Simulation summary

* WCu3 (P6_3/mmc): r2SCAN meta-GGA calculated density 12.35 g/cm3, average nearest-neighbour interatomic distance 2.562 angstrom, unit cell dimension a 5.308 angstrom, c lattice constant 4.129 angstrom, mean distance d_avg of the 12 nearest atoms from the Cu site 2.610 angstrom
* CsBrF2 (Pnnm): r2SCAN meta-GGA calculated density 3.746 g/cm3, average nearest-neighbour interatomic distance 2.246 angstrom, unit cell dimension a 5.872 angstrom, unit cell dimension b 7.700 angstrom, c lattice constant 4.918 angstrom, mean bond length at the Br site for 2-fold coordination 1.973 angstrom
* In2Al2PSbAs2 (Pm): HSE06 hybrid DFT calculated density 4.623 g/cm3, average nearest-neighbour interatomic distance 2.508 angstrom, unit cell dimension a 5.951 angstrom, unit cell dimension b 4.220 angstrom, c lattice constant 8.383 angstrom, β (conventional cell) 90.02 deg
* GaAlTe2Se (Cmc2_1): r2SCAN+D3(BJ) calculated density 5.324 g/cm3, average nearest-neighbour interatomic distance 2.509 angstrom, unit cell dimension a 3.988 angstrom, unit cell dimension b 20.87 angstrom, c lattice constant 6.459 angstrom, mean bond length at the Se site for 3-fold coordination 2.494 angstrom
* Cs2SrCl4 (I4/mmm): r2SCAN meta-GGA calculated density 2.971 g/cm3, average nearest-neighbour interatomic distance 2.993 angstrom, unit cell dimension a 5.629 angstrom, c lattice constant 17.47 angstrom, mean distance d_avg of the 6 nearest atoms from the Sr site 2.829 angstrom
* HfPtNiIn (F-43m): r2SCAN meta-GGA calculated density 13.69 g/cm3, average nearest-neighbour interatomic distance 2.783 angstrom, unit cell dimension a 6.427 angstrom, mean distance d_avg of the 8 nearest atoms from the In site 2.783 angstrom
* AgGaP2Se6 (C2): r2SCAN+D3(BJ) calculated density 5.008 g/cm3, average nearest-neighbour interatomic distance 2.304 angstrom, unit cell dimension a 6.359 angstrom, unit cell dimension b 11.03 angstrom, c lattice constant 7.046 angstrom, β (conventional cell) 106.8 deg; vs observed: AgGaP2Se6 (β, trigonal): density 5.05 g/cm³ (calculated from lattice parameters, X-ray density)
* NiCo2Ga3 (P4/mmm): DFT (PBEsol) calculated density 9.200 g/cm3, average nearest-neighbour interatomic distance 2.468 angstrom, unit cell dimension a 2.781 angstrom, c lattice constant 9.002 angstrom, mean distance d_avg of the 8 nearest atoms from the Ni site 2.494 angstrom
* Zr2AuGa (Cmmm): r2SCAN meta-GGA calculated density 9.743 g/cm3, average nearest-neighbour interatomic distance 2.972 angstrom, unit cell dimension a 5.951 angstrom, unit cell dimension b 8.086 angstrom, c lattice constant 3.181 angstrom, mean distance d_avg of the 12 nearest atoms from the Ga site 3.007 angstrom
* Ag2Ga2S3Te (C2): r2SCAN meta-GGA calculated density 5.104 g/cm3, average nearest-neighbour interatomic distance 2.399 angstrom, unit cell dimension a 12.12 angstrom, unit cell dimension b 5.798 angstrom, c lattice constant 6.045 angstrom, β (conventional cell) 117.5 deg
* Na2HfSO6 (R-3): HSE06 hybrid DFT calculated density 5.856 g/cm3, average nearest-neighbour interatomic distance 1.849 angstrom, unit cell dimension a 5.210 angstrom, c lattice constant 12.76 angstrom, mean distance d_avg of the 6 nearest atoms from the S site 1.653 angstrom
* Na5HBr3F (Cm): r2SCAN meta-GGA calculated density 2.894 g/cm3, average nearest-neighbour interatomic distance 2.534 angstrom, unit cell dimension a 13.07 angstrom, unit cell dimension b 3.853 angstrom, c lattice constant 9.653 angstrom, β (conventional cell) 117.8 deg
* Mg4SnTe5 (Immm): r2SCAN meta-GGA calculated density 5.124 g/cm3, average nearest-neighbour interatomic distance 2.983 angstrom, unit cell dimension a 4.256 angstrom, unit cell dimension b 6.086 angstrom, c lattice constant 21.37 angstrom, mean distance d_avg of the 6 nearest atoms from the Mg site 3.006 angstrom
* BeAlSiP3 (Cc): r2SCAN meta-GGA calculated density 2.422 g/cm3, average nearest-neighbour interatomic distance 2.219 angstrom, unit cell dimension a 11.08 angstrom, unit cell dimension b 6.392 angstrom, c lattice constant 7.100 angstrom, β (conventional cell) 121.1 deg
* Ag2InF5 (Immm): r2SCAN meta-GGA calculated density 5.949 g/cm3, average nearest-neighbour interatomic distance 2.168 angstrom, unit cell dimension a 4.132 angstrom, unit cell dimension b 5.647 angstrom, c lattice constant 10.18 angstrom, mean distance d_avg of the 6 nearest atoms from the In site 2.064 angstrom
* Sc2InYN4 (P2/m): r2SCAN meta-GGA calculated density 5.771 g/cm3, average nearest-neighbour interatomic distance 2.292 angstrom, unit cell dimension a 5.665 angstrom, unit cell dimension b 3.297 angstrom, c lattice constant 5.725 angstrom, β (conventional cell) 109.8 deg
* Hg3STeSe (Cc): r2SCAN meta-GGA calculated density 7.720 g/cm3, average nearest-neighbour interatomic distance 2.634 angstrom, unit cell dimension a 7.615 angstrom, unit cell dimension b 13.22 angstrom, c lattice constant 7.610 angstrom, β (conventional cell) 109.3 deg
* In2GaAl3P6 (P31m): r2SCAN meta-GGA calculated density 3.544 g/cm3, average nearest-neighbour interatomic distance 2.391 angstrom, unit cell dimension a 6.859 angstrom, c lattice constant 6.510 angstrom, mean distance d_avg of the 4 nearest atoms from the P site 2.433 angstrom
* ZrPt2Ge3 (Pm): r2SCAN meta-GGA calculated density 10.06 g/cm3, average nearest-neighbour interatomic distance 2.496 angstrom, unit cell dimension b 4.103 angstrom, mean distance d_avg of the 7 nearest atoms from the Zr site 2.888 angstrom
* GdSnS (P4/nmm): DFT (PBEsol) calculated density 6.299 g/cm3, average nearest-neighbour interatomic distance 2.850 angstrom, unit cell dimension a 4.428 angstrom, c lattice constant 8.283 angstrom, mean distance d_avg of the 4 nearest atoms from the S site 2.637 angstrom
* Hf2S3Se (C2/m): r2SCAN+D3(BJ) calculated density 6.215 g/cm3, average nearest-neighbour interatomic distance 2.550 angstrom, unit cell dimension a 16.00 angstrom, unit cell dimension b 3.664 angstrom, c lattice constant 12.47 angstrom, β (conventional cell) 129.0 deg
* Sr4MgTe5 (I4/mmm): r2SCAN meta-GGA calculated density 4.710 g/cm3, average nearest-neighbour interatomic distance 3.182 angstrom, unit cell dimension a 4.678 angstrom, c lattice constant 32.63 angstrom, mean distance d_avg of the 6 nearest atoms from the Mg site 3.214 angstrom
* LaSc3S4 (Pm-3m), +1.5% (001) biaxial strain: r2SCAN meta-GGA calculated density 4.032 g/cm3, average nearest-neighbour interatomic distance 2.711 angstrom, minimum first-shell distance around S 2.711 angstrom, longest S–X distance (X = first-shell neighbor) 2.763 angstrom, (001) out-of-plane strain -0.371 %
* BaHfRuAs2 (I-4m2): r2SCAN meta-GGA calculated density 8.104 g/cm3, average nearest-neighbour interatomic distance 2.785 angstrom, unit cell dimension a 4.030 angstrom, c lattice constant 14.30 angstrom, mean distance d_avg of the 8 nearest atoms from the Hf site 2.738 angstrom
* Fe3PbGe2 (P-6m2): r2SCAN meta-GGA calculated density 8.552 g/cm3, average nearest-neighbour interatomic distance 2.537 angstrom, unit cell dimension a 5.111 angstrom, c lattice constant 4.463 angstrom, mean distance d_avg of the 6 nearest atoms from the Ge site 2.597 angstrom
* Ag3BiSe4 (P-43m): r2SCAN meta-GGA calculated density 6.233 g/cm3, average nearest-neighbour interatomic distance 2.625 angstrom, unit cell dimension a 6.092 angstrom, mean distance d_avg of the 4 nearest atoms from the Bi site 2.724 angstrom
* Zr6PdSb (Pm-3): r2SCAN meta-GGA calculated density 7.575 g/cm3, average nearest-neighbour interatomic distance 2.789 angstrom, unit cell dimension a 5.540 angstrom, mean distance d_avg of the 14 nearest atoms from the Zr site 3.219 angstrom
* ZnIn2GeN4 (I-42m): r2SCAN meta-GGA calculated density 6.570 g/cm3, average nearest-neighbour interatomic distance 1.970 angstrom, unit cell dimension a 4.774 angstrom, c lattice constant 9.396 angstrom, mean distance d_avg of the 4 nearest atoms from the Zn site 2.087 angstrom
* Ti5Sn (Cmmm): r2SCAN meta-GGA calculated density 5.569 g/cm3, average nearest-neighbour interatomic distance 2.847 angstrom, unit cell dimension a 4.058 angstrom, unit cell dimension b 13.18 angstrom, c lattice constant 3.993 angstrom, mean radius of the first coordination shell around the titanium site 3.055 angstrom
* Re3SnS6Se2 (P3m1): r2SCAN+D3(BJ) calculated density 7.137 g/cm3, average nearest-neighbour interatomic distance 2.454 angstrom, unit cell dimension a 3.383 angstrom, c lattice constant 24.12 angstrom, mean distance d_avg of the 6 nearest atoms from the Re site 2.436 angstrom
* NiCu2 (I4/mmm): r2SCAN meta-GGA calculated density 9.319 g/cm3, average nearest-neighbour interatomic distance 2.482 angstrom, unit cell dimension a 2.501 angstrom, c lattice constant 10.58 angstrom, mean distance d_avg of the 14 nearest atoms from the Ni site 2.638 angstrom
* Y2B2O4SeS (Cm): HSE06 hybrid DFT calculated density 3.278 g/cm3, average nearest-neighbour interatomic distance 1.813 angstrom, unit cell dimension a 16.57 angstrom, unit cell dimension b 5.507 angstrom, c lattice constant 4.157 angstrom, β (conventional cell) 90.08 deg